Computed values

Compound	Symmetry	Case	Functional	Remark	Formation energy [eV]
titanium iridium phosphide TiIrP	Pnma	Oᵢ⁰, vs. pure elements, 24 atoms/cell	BLYP	doubtful: it includes the strain energy of another functional's geometry	-0.07
Zr6RhSb2	P31m	neutral Rh-on-Sb antisite, 27-atom cell, from the pure elements	PBEsol	-	1.73
Ga₅Al₃AsSb₇	Pmm2	V_Ga⁰ (site 2 of 3), vs. pure elements, 32 atoms/cell	PET-MAD-S 1.6 (machine-learned potential)	-	2.47
Sc₄Sb₃Se	Pmm2	V_Se⁰, vs. pure elements, 32 atoms/cell	MACE-MPA-0 (machine-learned potential)	-	4.49
rubidium mercury fluoride RbHg₂F₅	Immm	V_Rb⁰, vs. pure elements, 32 atoms/cell	r²SCAN+D3(BJ)-ATM	-	6.35
half-Heusler YbPtSb	-	Nᵢ⁰, vs. pure elements, 24 atoms/cell	r2SCAN	-	1.48
Cd₃ZnS₂Te₂	P3m1	Cd_Te⁰ (next to 4 Cd), vs. pure elements, 32 atoms/cell	BEEF-vdW	-	2.30
lutetium copper oxide LuCu₂O₄	I4₁/a	V_Lu⁰, vs. pure elements, 28 atoms/cell	r2SCAN	-	11.53
cesium cadmium zinc arsenide CsCdZn₃As₃	Pmm2	V_Zn⁰ (site 3 of 3), vs. pure elements, 32 atoms/cell	r2SCAN	-	1.30
InB₄P₅	Cm	In_P⁰ (next to 3 B), vs. pure elements, 30 atoms/cell	SG4	doubtful: it includes the strain energy of another functional's geometry	2.90
strontium niobium oxide Sr₂Nb₂O₇	C2/m	V_Sr⁰, vs. pure elements, 33 atoms/cell	SevenNet-l3i5 (machine-learned potential)	-	9.29
La₃Co₂In₄ intermetallic	P3	La_Co⁰ (6-fold site), vs. pure elements, 27 atoms/cell	r2SCAN	-	0.41
zirconium chromium germanide ZrCr₆Ge₆	P6/mmm	Cᵢ⁰, vs. pure elements, 39 atoms/cell	PBEsol	-	2.47
cadmium mercury zinc sulfide Cd₃HgZn₃S₇	R3m	V_Zn⁰ (site 1 of 3), vs. pure elements, 42 atoms/cell	PBEsol	doubtful	4.02
Ca₂Au₃InAl₄ intermetallic	P-4m2	In_Ca⁰, vs. pure elements, 30 atoms/cell	PET-OMat-S (machine-learned potential)	-	2.15
Ru₅Rh intermetallic	C2/m	V_Ru⁰ (site 3 of 5), 36-atom cell, Rh-rich growth conditions	HSE06	doubtful: it includes the strain energy of another functional's geometry	2.83
Si3Ge2Sn	Pm	neutral Ge vacancy (next to 1 Si and 3 Sn), 24-atom cell, from the pure elements	PET-OMAD-S (machine-learned potential)	-	1.19
Ga8P5As3	P3m1	neutral Ga vacancy (site 2 of 8), 48-atom cell, from the pure elements	LDA	doubtful: it includes the strain energy of another functional's geometry	4.30
ScAuGa intermetallic	P-6m2	Au_Ga⁰, vs. pure elements, 36 atoms/cell	SevenNet-0 (machine-learned potential)	-	0.03
Sr₂H₃B₅O₁₁	C2	V_H⁰ (1-fold site), vs. pure elements, 42 atoms/cell	r2SCAN	-	2.90
tantalum tungsten molybdenum nitride TaW₄MoN₆	P3m1	V_W⁰ (site 3 of 4), vs. pure elements, 48 atoms/cell	HSE06	doubtful: it includes the strain energy of another functional's geometry	0.86
Ba3Gd4O9	R3	neutral Gd vacancy (site 1 of 4), 32-atom cell, from the pure elements	PET-OMat-S (machine-learned potential)	-	10.65
MgRh4Ge6	I-42m	neutral N interstitial, 33-atom cell, from the pure elements	HSE06	doubtful: it includes the strain energy of another functional's geometry	1.87
Ti2NbPd	P4/mmm	neutral Nb-on-Ti antisite, 32-atom cell, from the pure elements	PBEsol	-	0.37